{"compound": "Sr3Ag2", "space_group": "R-3", "method": "r2SCAN", "colour parameter L*": 83, "CIELAB red-green coordinate a*": 5, "yellowness (b*)": 4, "chroma C*": 6}